Computed values

melt-quenched amorphous InGaZnO4 (quench rate 3 K/ps), Ga atom (bonded to 5 O; 3.82 Å from the defect) at interstitial H (charge +1; as a hydroxyl; nearest metals Ga at 2.3 Å, Zn at 2.4 Å, Zn at 2.5 Å, Ga at 2.6 Å and Zn at 3.2 Å); r²SCAN (remark: not checked against measurements; a learned potential made the glass; without the cell's charged background, about 0.2 eV higher per unit of positive charge; with the core hole its sign may differ); Ga 1s BE shift (initial state only) vs. mean Ga BE of the defect-free film: -0.04 eV; initial-state gallium 1s core-electron binding energy minus that of the same atom without the defect: -0.05 eV
gas-phase reaction MoOBr3 + SiH4 → Mo(O)HBr2 + SiH3Br; ωB97M(2)//PBE0-D3(BJ) (remark: not checked against measurements); apparent enthalpy barrier of the single step at 298 K, relative to infinitely separated reactants: 57.5 kJ/mol
gaseous nPrSH, name: 1-propanethiol; binary-encounter-Bethe (BEB) theory on Hartree-Fock orbitals with an ωB97M-V threshold; maximum total electron ionization cross section σ_max: 12.0 Å²
SiF3CH3(ads) on Si-terminated WSi2(112), tetragonal phase; r2SCAN+rVV10//rev-vdW-DF2 (remark: the same calculation in rev-vdW-DF2 missed its lab check); ΔE_ads (negative for stable adsorption): -0.34 eV; ΔE_form (ref. CH4(g), SiH4(g), HF(g), H2(g)): -4.45 eV